DFT results

1. amorphous In-Ga-Zn oxide (In:Ga:Zn = 1:4:1), O atom (bonded to 1 In and 2 Ga; 3.96 Å from the defect) at interstitial H (charge +1; as a hydroxyl; nearest metals Ga at 2.5 Å, Ga at 2.6 Å, Ga at 2.6 Å, Ga at 3.1 Å and Ga at 3.2 Å): HSE06 on r²SCAN geometries (remark: such values missed their lab check; a learned potential made the glass) oxygen-17 quadrupolar coupling C_Q 4.62 MHz
2. amorphous phase of In-Ga-Zn-O with 1:3:2 cation stoichiometry, O atom (bonded to 1 In and 2 Ga; 2.85 Å from the defect) at an O vacancy holding one H (charge +1; as H on metal; the missing O was bonded to 3 Ga; nearest metals Ga at 1.8 Å, Ga at 1.8 Å, Ga at 3.3 Å, Ga at 3.4 Å and Ga at 3.4 Å): LAK on r²SCAN geometries (remark: such values missed their lab check; a learned potential made the glass) oxygen-17 quadrupolar coupling C_Q 4.50 MHz